Calculated properties

scalar-relativistic LDA predicts that an isolated system of one neutral cesium atom and one neutral lead atom (lowest-energy state found, zero impact parameter, as a function of c.m. collision energy) (remark: not checked against measurements; lacks spin-orbit coupling, which matters here) has a minimum internuclear distance at a collision energy of 1 eV of 2.440 Å, a minimum internuclear distance at a collision energy of 3 eV of 2.252 Å, a minimum internuclear distance at a collision energy of 10 eV of 1.969 Å, a minimum internuclear distance at a collision energy of 30 eV of 1.669 Å and a minimum internuclear distance at a collision energy of 100 eV of 1.335 Å.

scalar-relativistic PBE0 predicts that an isolated system of one neutral nickel atom and one neutral silver atom (lowest-energy state found, zero impact parameter, as a function of c.m. collision energy) (remark: not checked against measurements) has a minimum internuclear distance at a collision energy of 1000 eV of 0.610 Å and a minimum internuclear distance at a collision energy of 3000 eV of 0.4387 Å.

scalar-relativistic PBE0 predicts that an isolated system of one neutral copper atom and one neutral rubidium atom (lowest-energy state found, zero impact parameter, as a function of c.m. collision energy) (remark: not checked against measurements) has a minimum internuclear distance at a collision energy of 1000 eV of 0.594 Å and a minimum internuclear distance at a collision energy of 3000 eV of 0.4129 Å.

scalar-relativistic MP2 predicts that an isolated system of one neutral indium atom and one neutral lead atom (lowest-energy state found, zero impact parameter, as a function of c.m. collision energy) (remark: not checked against measurements; lacks spin-orbit coupling, which matters here) has a minimum internuclear distance at a collision energy of 1 eV of 2.153 Å, a minimum internuclear distance at a collision energy of 3 eV of 2.029 Å, a minimum internuclear distance at a collision energy of 10 eV of 1.802 Å, a minimum internuclear distance at a collision energy of 30 eV of 1.560 Å and a minimum internuclear distance at a collision energy of 100 eV of 1.285 Å.